Calculated properties

At the PBEsol level, FeNiSi2 (space group Pmn21) (-3% biaxial strain in the (001) plane) shows a V/N of 11.2 Å³/atom.